Simulation summary

Task: estimate the r2SCAN ΔSCF on r2SCAN+rVV10 geometries result for a C atom (in C2H6Ga; bonded to 3 H and Ga; one of 2 alike) of the adsorbed product of the step O-H* + GaMe3 → O-GaMe2* + CH4 on hydroxylated (-111) face of monoclinic-phase ZrO2 bearing 4.5 bridging OH groups per square nanometer (adsorbate coverage of 0.75 per nm²) (remark: its lab check passed, but had no case like this; the product may have lower forms).
Answer: core-level C 1s binding energy (from the vacuum level of the adsorbate-free surface, calibrated to one measured line) 288.39 eV

Q: What does PBEsol ΔSCF on r2SCAN+rVV10 geometries give for a C atom (in a molecule with no bond to the surface; bonded to H, 2 C and Hf; one of 8 alike) of intact adsorbed Hf(MeCp)2Me(OMe) on hydroxylated α-Al2O3(0001) slab carrying 15.3 bridging OH groups per square nanometer of surface (adsorbate coverage of 0.73 per nm²) (remark: its lab check passed, but had no case like this)?
A: The core-level C 1s binding energy (from the vacuum level of the adsorbate-free surface, calibrated to one measured line) is 289.09 eV.

Q: What does PBEsol ΔSCF on r2SCAN+rVV10 geometries give for a C atom (bonded to 2 H and 2 C, and to W of the surface) of intact adsorbed tricarbonyl(1,3-cyclohexadiene)ruthenium on clean W(110) surface (adsorbate coverage of 0.88 per nm²) (remark: its lab check passed, but had no case like this; partly dissociated, with a bond stretched by over 18%)?
A: The core-level C 1s binding energy (from the Fermi level, calibrated to one measured line) is 285.12 eV.

Q: What does r2SCAN ΔSCF on r2SCAN+rVV10 geometries give for a C atom (in C10H10O3Sc; bonded to H and 2 C; C-C 1.35 to 1.49 Å) of the adsorbed product of the step O-Sc(C5H5)2* + O3 → O-Sc(C5H5)(C5H5O3)* (earlier: ScCp3 binds at O-H and loses Cp as CpH) on α-cristobalite SiO2(101) with 4.9 single silanols per nm² (coverage 0.61 per nm²) (remark: its lab check passed, but had no case like this; the product may have lower forms)?
A: The core-level C 1s binding energy (from the vacuum level of the adsorbate-free surface, calibrated to one measured line) is 289.10 eV.

Q: What does HSE06 ΔSCF on r2SCAN+rVV10 geometries give for a C atom (in C8H25HfN4; bonded to 3 H and N; one of 8 alike) of reacted Hf(NMe2)4 (split into C6H18HfN3 (on O) and C2H7N (with H from the slab, with no bond to the surface)) on AlN(10-10) with 1 ML of OH on Al and 1 ML of H on N (1 ML = one per top-layer atom of that element) (adsorbate coverage of 1.08 per nm²) (remark: its lab check passed, but had no case like this; the surface is metastable, as it has a lower form; other products may be lower)?
A: The core-level C 1s binding energy (from the vacuum level of the adsorbate-free surface, calibrated to one measured line) is 289.91 eV.

Q: What does r2SCAN ΔSCF on r2SCAN+rVV10 geometries give for a C atom (bonded to 3 H and Si; one of 3 alike) of intact adsorbed SiMe3Cl on hydroxylated monoclinic HfO2(-111), with 2.3 terminal OH, 2.3 bridging OH and 2.3 H2O per nm² (coverage 0.76 per nm²) (remark: its lab check passed, but had no case like this)?
A: The core-level C 1s binding energy (from the vacuum level of the adsorbate-free surface, calibrated to one measured line) is 289.73 eV.

Q: What does PBEsol ΔSCF on r2SCAN+rVV10 geometries give for a C atom (in CH3Zn; bonded to 3 H and Zn) of reacted ZnMe2 (split into CH3Zn (on Ru) and CH3 (on Ru)) on O-precovered Ru(0001) (0.25 ML, hcp sites, 2×2) (adsorbate coverage of 0.99 per nm²) (remark: its lab check passed, but had no case like this; other products may be lower)?
A: The core-level C 1s binding energy (from the Fermi level, calibrated to one measured line) is 282.97 eV.

Task: estimate the r2SCAN ΔSCF on r2SCAN+rVV10 geometries result for a C atom (bonded to 2 H, N and C; C-N 1.46 Å, C-C 1.53 Å; one of 3 alike) of intact adsorbed Hf(NEtMe)4 on bare β-Si3N4(0001) (coverage 0.67 per nm²) (remark: its lab check passed, but had no case like this; the surface is metastable, as it has a lower form; partly dissociated, with a bond stretched by over 18%).
Answer: core-level C 1s binding energy (from the vacuum level of the adsorbate-free surface, calibrated to one measured line) 291.25 eV

Q: What does PBEsol ΔSCF on r2SCAN+rVV10 geometries give for a C atom (bonded to 3 H and Si; one of 3 alike) of intact adsorbed trimethyl(pyrrolidino)silane on hydroxylated anatase TiO2(001) slab with 4.7 terminally bound OH per nm² of surface (adsorbate coverage of 0.78 per nm²) (remark: its lab check passed, but had no case like this; the real surface's full reconstruction is left out; at best metastable, as a reacted form is lower)?
A: The core-level C 1s binding energy (from the vacuum level of the adsorbate-free surface, calibrated to one measured line) is 289.37 eV.

Q: What does r2SCAN ΔSCF on r2SCAN+rVV10 geometries give for a C atom (in C3H9Si; bonded to 3 H and Si; C-Si 1.87 Å; one of 2 alike) of reacted SiMe3Cl (split into C3H9Si (on O) and Cl (on Y)) on hydroxylated (111) surface of bixbyite-type Y2O3 with a bridging OH coverage of 3.1 nm⁻² (adsorbate coverage of 0.52 per nm²) (remark: its lab check passed, but had no case like this; other products may be lower)?
A: The core-level C 1s binding energy (from the vacuum level of the adsorbate-free surface, calibrated to one measured line) is 288.21 eV.

Q: What does PBEsol ΔSCF on r2SCAN+rVV10 geometries give for a C atom (in C5H2F6O2; bonded to 3 F and C; C-F 1.34 Å, C-C 1.52 Å) of reacted hexafluoroacetylacetone (enol) (inserted into a surface Si-Si bond) on F-covered Si(100)-p(2×1) with all dimers doubly occupied (one F per dimer Si) (adsorbate coverage of 0.85 per nm²) (remark: its lab check passed, but had no case like this; other products may be lower)?
A: The core-level C 1s binding energy (from the vacuum level of the adsorbate-free surface, calibrated to one measured line) is 297.55 eV.

Q: What does HSE06 ΔSCF on r2SCAN+rVV10 geometries give for a C atom (in C3H7O; bonded to 3 H and C; one of 2 alike) of the adsorbed product of the step Ti(OiPr)4 → Ti(OiPr)3* + OiPr* on adsorbate-free wurtzite-type ZnO(10-10) (adsorbate coverage of 0.75 per nm²) (remark: its lab check passed, but had no case like this; the product may have lower forms)?
A: The core-level C 1s binding energy (from the vacuum level of the adsorbate-free surface, calibrated to one measured line) is 289.84 eV.

Q: What does PBEsol ΔSCF on r2SCAN+rVV10 geometries give for a C atom (in C4H10GaO; bonded to 2 H, O and C) of the adsorbed product of the step O-GaEt2* + N2O → O-GaEt(OEt)* + N2 (earlier: GaEt3 binds at O-H and loses Et as C2H6) on hydroxylated β-Ga2O3(010), with 5.8 terminal OH and 5.8 bridging OH per nm² (coverage 0.73 per nm²) (remark: its lab check passed, but had no case like this; the product may have lower forms)?
A: The core-level C 1s binding energy (from the vacuum level of the adsorbate-free surface, calibrated to one measured line) is 291.24 eV.

Q: What does PBEsol ΔSCF on r2SCAN+rVV10 geometries give for a C atom (bonded to 3 H and Pt, and to Ta of the surface) of intact adsorbed Pt(MeCp)Me3 on bare cubic TaN(100), distorted (coverage 0.65 per nm²) (remark: its lab check passed, but had no case like this; the thin slab distorts; the surface is metastable, as it has a lower form; partly dissociated, with a bond stretched by over 18%; the slab is probably too thin, so it may be 0.4 eV off)?
A: The core-level C 1s binding energy (from the Fermi level, calibrated to one measured line) is 284.03 eV.

Q: What does r2SCAN ΔSCF on r2SCAN+rVV10 geometries give for a C atom (in C2H5; bonded to 3 H and C; one of 2 alike) of reacted GaEt3 (split into C2H5Ga (on Pt) and 2 × C2H5 (on Pt)) on clean Pt(111) surface (adsorbate coverage of 0.94 per nm²) (remark: its lab check passed, but had no case like this; other products may be lower)?
A: The core-level C 1s binding energy (from the Fermi level, calibrated to one measured line) is 283.67 eV.

Task: estimate the RPBE ΔSCF on r2SCAN+rVV10 geometries result for a C atom (bonded to 2 H, C and Si) of intact adsorbed Si(nPr)(OMe)3 on clean Mo(110) surface (adsorbate coverage of 0.65 per nm²) (remark: its lab check passed, but had no case like this; at best metastable, as a reacted form is lower; the hole is probably overscreened in this small cell; a charge-transfer final state, so the main line may lie higher).
Answer: core-level C 1s binding energy (from the Fermi level, calibrated to one measured line) 285.93 eV

Task: estimate the r2SCAN ΔSCF on r2SCAN+rVV10 geometries result for a C atom (bonded to 3 H and Si; one of 3 alike) of intact adsorbed SiMe3(NMe2) on bare zinc-blende ZnS(110) (adsorbate coverage of 0.82 per nm²) (remark: its lab check passed, but had no case like this).
Answer: core-level C 1s binding energy (from the vacuum level of the adsorbate-free surface, calibrated to one measured line) 289.78 eV

Task: estimate the RPBE ΔSCF on r2SCAN+rVV10 geometries result for a C atom (bonded to H and 2 C; one of 3 alike) of intact adsorbed MgCp2 on bare TiN(100) surface (adsorbate coverage of 0.86 per nm²) (remark: its lab check passed, but had no case like this; partly dissociated, with a bond stretched by over 18%).
Answer: core-level C 1s binding energy (from the Fermi level, calibrated to one measured line) 284.71 eV

Task: estimate the r2SCAN ΔSCF on r2SCAN+rVV10 geometries result for a C atom (in C4H10AlO; bonded to 3 H and C; one of 2 alike) of the adsorbed product of the step O-H* + AlMe2(OiPr) → O-AlMe(OiPr)* + CH4 on hydroxylated hexagonal La2O3(0001) with a surface OH concentration of 10.0 × 10¹⁴ cm⁻² (adsorbate coverage of 0.83 per nm²) (remark: its lab check passed, but had no case like this; one of several forms of this termination; the surface is metastable, as it has a lower form; the product may have lower forms; a little less sure, as it converged slowly).
Answer: core-level C 1s binding energy (from the vacuum level of the adsorbate-free surface, calibrated to one measured line) 288.98 eV